In2O3 (Ia-3) doped on O sites at an atomic ratio H/(H + O) = 4.17% (1.9×10²¹ cm⁻³), periodic array of neutral dopants, at the undoped r2SCAN lattice by r2SCAN meta-GGA (remark: not checked against measurements) => average linear lattice expansion if the cell were free to relax 0.329 %, doping-induced linear strain coefficient β (ε = βN) 1.72 Å³, calculated change in Eg due only to the lattice strain from the dopants -0.056 eV
gaseous Ru(N2), name: (dinitrogen)ruthenium by PBE0-D3(BJ)//ωB97X-D3(BJ) (remark: the singlet is spin-contaminated, so the true gap is probably about twice this) => electronic energy difference (singlet minus triplet) 0.33 eV
rutile-based superlattice of TiO2 and ZrO2 layered parallel to the (100) plane, 3 and 3 cation planes in turn, stress-free, space group P2, the ideal rutile cell's axes by DFT (PBEsol) (remark: not checked against measurements) => lattice parameter a 4.724 Å, lattice parameter b 4.701 Å, unit cell parameter c 3.146 Å, cell volume divided by the number of formula units 34.93 Å³, largest cell-angle deviation Δθ_max from 90° 0.5 deg
near-interface oxygen vacancy in a-Al2O3/a-InGaZn4O7, 3.0 Å into the amorphous Al2O3 from interface 2, at a site bonded to 3 Al by HISS (remark: one site in one model; one charge is only metastable; includes a wider rearrangement of the stack; not converged with the cell's size; a lower structure may be missing; the same calculation in HSE06 missed its lab check) => thermodynamic charge-state transition energy (+2/+1) measured from the valence band top of amorphous InGaZn4O7 4.40 eV, thermodynamic charge-state transition energy (+2/0) measured from the valence band top of amorphous InGaZn4O7 3.80 eV
fluorosilicate glass (SiOF) with 7 atomic percent fluorine (model composition Si36F8O68), one N2 molecule, at one cell's lowest site, centred 3.04 Å from the nearest atom of the undisturbed glass, closest contact N to F 3.05 Å by r2SCAN+rVV10 (remark: not checked against measurements; the glass is a bond-switching model) => gas insertion energy E_ins (w.r.t. the free gas, negative for binding) -0.26 eV, E_sol(with ZPE) − E_sol(without ZPE) 0.02 eV
In-Ga-Zn oxide (amorphous, 1:2:1 metal atomic ratio), O atom (bonded to 1 In, 1 Ga and 1 Zn at 1.82 to 2.12 Å), defect-free, quenched sample 1 by r2SCAN meta-GGA (remark: such values missed their lab check; a learned potential made the glass) => ¹⁷O NMR quadrupolar coupling parameter C_Q 4.60 MHz, asymmetry ηQ of the quadrupole coupling tensor 0.76
Si2N2O in Cmc21, Li migration by the interstitial mechanism, path: the lowest for long-range travel along one line, charge +1 by DFT (PBEsol) (remark: not checked against measurements) => lowest principal value of the elastic dipole difference, saddle point minus orientation-averaged ground state (positive = expansive) 1.8 eV, ΔP2 (ΔP1 ≤ ΔP2 ≤ ΔP3), principal values of the saddle-point elastic dipole minus the orientation-averaged ground-state dipole, positive = expansive 4.3 eV, max. principal value of the migration dipole tensor, transition state minus orientational average of the ground state (> 0 for expansion) 6.7 eV
TiCl3 on the Si/Ti-terminated C54 TiSi2(131) surface (a < b < c setting) by optB88-vdW//rev-vdW-DF2 (remark: the same calculation in rev-vdW-DF2 missed its lab check on binding energies) => harmonic ΔG_ads at 200 °C, 10 Pa -3.01 eV, harmonic ΔG_ads at 300 °C, 10 Pa -2.73 eV, harmonic ΔG_ads at 400 °C, 10 Pa -2.46 eV